Computed values

| crystal | symmetry | case | theory | result |
|---|---|---|---|---|
| monoclinic Sc5Mo2 | C2/m | - | DFT (r2SCAN) | density 4.75 g/cc; E_hull (compound itself excluded from the hull) 195 meV/atom; atomisation energy per atom 4.29 eV/atom; D(EF) 0.80 per eV per atom |
| monoclinic CuCdGaS3 | Cm | - | r2SCAN+rVV10 | density 4.64 g/cc; E_hull (compound itself excluded from the hull) 27 meV/atom; atomisation energy per atom 3.66 eV/atom |
| Ba4HfTi3O12 | R3m | no spin | hybrid DFT (HSE06) | density 6.61 g/cc |
| RbLiSnO2 | C2/m | - | r2SCAN+rVV10 | density 4.42 g/cc; E_hull (compound itself excluded from the hull) 53 meV/atom; atomisation energy per atom 4.02 eV/atom |